Computed values

Task: estimate the r2SCAN meta-GGA result for the Co_Pt defect in In2Pt3 (P6_3/mmc) (1 in 24).
Answer: density of electronic states g(E) within roughly 0.4 eV on either side of the Fermi level 0.231 states/eV per atom, spin polarization near E_F -5.92 %, total spin moment per cell 2.038 Bohr magnetons and largest local spin magnetic moment μ_spin 2.028 Bohr magnetons

Task: estimate the HSE06 hybrid DFT result for Zr3O (R-3c).
Answer: density of electronic states g(E) within roughly 0.4 eV on either side of the Fermi level 0.335 states/eV per atom

Q: What does DFT (PBEsol) give for In8Rh4Ir2SrBa (P2/m)?
A: The density of electronic states g(E) within roughly 0.4 eV on either side of the Fermi level is 0.526 states/eV per atom, the VRH shear modulus G is 41.94 GPa, the Young's modulus E in the Hill approximation is 106.5 GPa, the maximum zone-centre vibrational frequency of the computational cell is 210.3 1/cm, the E_mix (ref. BaIrRh2In4 and SrIrRh2In4, both R-3m) is 1.292 meV atom⁻¹ and the ν (Hill average) is 0.269.

Task: estimate the HSE06 hybrid DFT result for the Si_Al defect (next to 9 Al and 3 Mo) in Al5Mo (R-3c) (1 in 40).
Answer: density of electronic states g(E) within roughly 0.4 eV on either side of the Fermi level 0.232 states/eV per atom

Task: estimate the TASK result for the Cd_Ti defect in Cr3Si-type PtTi3 (8.33% Cd).
Answer: density of electronic states g(E) within roughly 0.4 eV on either side of the Fermi level 0.975 states/eV per atom

Q: What does DFT (PBEsol) give for the C_i^{0} defect in Ni7Co (P-6m2) (24-atom cell)?
A: The density of electronic states g(E) within roughly 0.4 eV on either side of the Fermi level is 1.432 states/eV per atom, the spin polarization near E_F is -63.24 % and the largest local spin magnetic moment μ_spin is 1.779 Bohr magnetons.

Task: estimate the r2SCAN+SOC result for the Ag_In defect in fluorite-type In2Au (1 in 16).
Answer: density of electronic states g(E) within roughly 0.4 eV on either side of the Fermi level 0.326 states/eV per atom

Q: What does r2SCAN+SOC give for the V_Sb^{0} defect (site 2 of 2) in GaIn3Sb4 (C2) (24-atom cell)?
A: The density of electronic states g(E) within roughly 0.4 eV on either side of the Fermi level is 0.395 states/eV per atom.

Q: What does DFT-LDA give for Sn substituting for Ge in SrPdCuGe2 (I-4m2) (1 in 10)?
A: The density of electronic states g(E) within roughly 0.4 eV on either side of the Fermi level is 0.441 states/eV per atom.

Q: What does HSE06 hybrid DFT give for the W_Sc defect (8-fold site) in InZn2Sc3 (P4/mmm) (1 in 12)?
A: The density of electronic states g(E) within roughly 0.4 eV on either side of the Fermi level is 0.442 states/eV per atom.

Q: What does HSE06 hybrid DFT give for the Ta_W^{0} defect in Mo2WTa (P4/mmm) (32-atom cell)?
A: The density of electronic states g(E) within roughly 0.4 eV on either side of the Fermi level is 0.392 states/eV per atom.

Q: What does HSE06 hybrid DFT give for the Co_Rh defect (site 2 of 2) in Rh2BaSi2 (P2_1/c) (12.5% Co)?
A: The density of electronic states g(E) within roughly 0.4 eV on either side of the Fermi level is 0.239 states/eV per atom.

Task: estimate the r2SCAN+rVV10 result for Sb substituting for Al in Ti3AlC2 (P63/mmc) (1 in 8).
Answer: density of electronic states g(E) within roughly 0.4 eV on either side of the Fermi level 0.290 states/eV per atom

Q: What does HSE06 hybrid DFT give for the Ni_Ga^{0} defect (next to 3 Ni and 3 Pd) in Ga2NiPd3La2 (P3m1) (32-atom cell)?
A: The density of electronic states g(E) within roughly 0.4 eV on either side of the Fermi level is 0.449 states/eV per atom.

Q: What does DFT (PBEsol) give for Pd14MnNb (P4/mmm)?
A: The density of electronic states g(E) within roughly 0.4 eV on either side of the Fermi level is 1.046 states/eV per atom, the spin polarization near E_F is 0.75 % and the largest local spin magnetic moment μ_spin is 3.850 Bohr magnetons.

Q: What does HSE06 hybrid DFT give for the Si_C defect (site 2 of 2) in Sc8C4N (R-3m) (25% Si) (remark: doubtful: the average over energy may be far from the value at the Fermi level itself, and can even change the other way)?
A: The density of electronic states g(E) within roughly 0.4 eV on either side of the Fermi level is 0.396 states/eV per atom.

Q: What does r2SCAN+D3(BJ)-ATM give for the V_O^{0} defect (next to 2 Ti) in Ti2NbSr3O9 (P-3m1) (30-atom cell)?
A: The density of electronic states g(E) within roughly 0.4 eV on either side of the Fermi level is 0.289 states/eV per atom.

Task: estimate the LAK result for NbHf2Ge2 (P4/mbm).
Answer: density of electronic states g(E) within roughly 0.4 eV on either side of the Fermi level 0.419 states/eV per atom

Task: estimate the LAK result for SnCuAu (P4/nmm) (remark: doubtful).
Answer: density of electronic states g(E) within roughly 0.4 eV on either side of the Fermi level 0.311 states/eV per atom

Task: estimate the r2SCAN meta-GGA result for the Pb_Al defect in AlCu7 (Fm-3m) (1 in 4).
Answer: density of electronic states g(E) within roughly 0.4 eV on either side of the Fermi level 0.277 states/eV per atom

Task: estimate the r2SCAN meta-GGA result for the Zr_Hf defect in CuIr3Hf4 (I4/mmm) (5% Zr).
Answer: density of electronic states g(E) within roughly 0.4 eV on either side of the Fermi level 0.552 states/eV per atom

Task: estimate the DFT (PBEsol) result for the S_C defect in rhombohedral Ni3C (1 in 8).
Answer: density of electronic states g(E) within roughly 0.4 eV on either side of the Fermi level 0.619 states/eV per atom

Q: What does r2SCAN meta-GGA give for Rh5Y2As2 (P4/mmm)?
A: The density of electronic states g(E) within roughly 0.4 eV on either side of the Fermi level is 0.519 states/eV per atom.

Task: estimate the r2SCAN+rVV10 result for the Ag_i^{0} defect in In3AgY3Ge2 (P31m) (27-atom cell).
Answer: density of electronic states g(E) within roughly 0.4 eV on either side of the Fermi level 0.415 states/eV per atom